Calculated properties

Compound, System, Functional, Remark, Result
Pca2₁ Hf0.5Zr0.5O2 with 6.25% Ge on the cation sites, "(001) film, equibiaxial strain +2%, one SQS realization (Hf15Zr15Ge2O64), lowest unconstrained path found for polarization switching in 32 f.u.", HSE06 on r2SCAN+rVV10 geometries, -, calculated band gap (at the transition state) 5.60 eV
t-Hf0.5Zr0.5O2:Y (P42/nmc) with 6.25% Y on the cation sublattice and 1.56% charge-compensating V_O on the O sublattice, "εxx = εyy = 0% referred to the polar phase's (111) plane, this phase's own lowest-energy orientation, one SQS realization, Hf15Zr15Y2O63", r2SCAN+rVV10, not checked against measurements, calculated band gap (counting any defect levels) 4.68 eV